Crystal	Symmetry	System	Functional	Remark	Result
ScNi2Si2	I4/mmm	(103)-oriented surface, Ni termination above Si	r2SCAN meta-GGA	-	outward shift δz of outer Ni atoms with respect to mid-slab -0.32 Å
HgZn3Se4	Pmn21	Se on the Hg site (Se_Hg)	DD-RSH-CAM	further charges may be stable	(+2/+1) charge transition level above the VBM 0.22 eV; (+2/+1) charge transition level below the CBM 1.98 eV; (+1/0) charge transition level above the VBM 0.51 eV; (+1/0) charge transition level below the CBM 1.68 eV; (0/−2) charge transition level above the VBM 1.82 eV; (0/−2) charge transition level below the CBM 0.38 eV